crystal & space group & method & result & experiment \\
\hline
Rb$_2$AsCl$_5$ & I4mm, no. 107 & r²SCAN & crystallographic density D$_x$ 2.801 g/cm³; average nearest-neighbor distance 2.665 Å; a 7.505 Å; c-axis length 8.907 Å; ⟨d$_{NN}$⟩ (Rb site, 10-fold coordination) 3.524 Å & - \\
BiSb3O6 & Pc & r²SCAN & crystallographic density D$_x$ 6.415 g/cm³; average nearest-neighbor distance 2.008 Å; a 5.052 Å; lattice parameter b 5.470 Å; c-axis length 13.52 Å; conventional unit cell angle β 111.8 deg & - \\
Pb4SiGe3 & R3m & r²SCAN & crystallographic density D$_x$ 7.404 g/cm³; average nearest-neighbor distance 2.645 Å; a 3.992 Å; c-axis length 52.41 Å; ⟨d$_{NN}$⟩ (Pb site, 4-fold coordination) 3.092 Å & - \\
Fe4RuIrAl6 & I4/mmm, #139 & PBEsol & crystallographic density D$_x$ 7.733 g/cm³; average nearest-neighbor distance 2.494 Å; a 4.117 Å; c-axis length 17.20 Å; Ir–neighbour distance averaged over the 14 closest atoms 2.712 Å; Ru–neighbour distance averaged over the 14 closest atoms 2.712 Å & - \\
La2CrNiO6 & R-3 & PBEsol & crystallographic density D$_x$ 7.095 g/cm³; average nearest-neighbor distance 2.015 Å; a 5.487 Å; c-axis length 13.05 Å; ⟨d$_{NN}$⟩ (Cr site, 6-fold coordination) 1.908 Å & - \\
HfIn$_5$Pt$_4$ & C2/m, no. 12 & PBEsol & crystallographic density D$_x$ 12.78 g/cm³; average nearest-neighbor distance 2.723 Å; a 13.57 Å; lattice parameter b 4.547 Å; c-axis length 7.937 Å; conventional unit cell angle β 125.6 deg & - \\
NaAlS$_2$ & I-4m2, no. 119 & r²SCAN & crystallographic density D$_x$ 2.346 g/cm³; average nearest-neighbor distance 2.469 Å; a 3.568 Å; c-axis length 12.69 Å; ⟨d$_{NN}$⟩ (Na site, 16-fold coordination) 3.345 Å & - \\
MnZnTe2 & P-4m2 & r²SCAN+rVV10 & crystallographic density D$_x$ 5.563 g/cm³; average nearest-neighbor distance 2.710 Å; a 4.282 Å; c-axis length 6.114 Å; ⟨d$_{NN}$⟩ (Te site, 4-fold coordination) 2.710 Å & - \\
InVO$_4$ & F-43m, no. 216 & HSE06 & crystallographic density D$_x$ 2.446 g/cm³; average nearest-neighbor distance 1.741 Å; a 8.544 Å; ⟨d$_{NN}$⟩ (In site, 4-fold coordination) 2.013 Å & InVO4 (phase not stated): density 4.61 g/cm³ (crystalline phase) \\
BaPb$_3$Se$_4$ & Cmmm, no. 65 & r²SCAN & crystallographic density D$_x$ 7.136 g/cm³; average nearest-neighbor distance 3.118 Å; a 8.913 Å; lattice parameter b 12.59 Å; c-axis length 4.457 Å; ⟨d$_{NN}$⟩ (Se site, 6-fold coordination) 3.151 Å & - \\
Rb3InH6 & Fm-3m & r²SCAN & crystallographic density D$_x$ 3.233 g/cm³; average nearest-neighbor distance 2.284 Å; a 9.186 Å; ⟨d$_{NN}$⟩ (In site, 6-fold coordination) 1.952 Å & - \\
CsRb$_3$N$_6$I$_2$ & P4, no. 75 & r²SCAN & crystallographic density D$_x$ 3.642 g/cm³; average nearest-neighbor distance 2.274 Å; a 6.361 Å; c-axis length 8.195 Å; Rb–neighbour distance averaged over the 4 closest atoms 3.126 Å; Cs–neighbour distance averaged over the 4 closest atoms 3.243 Å & - \\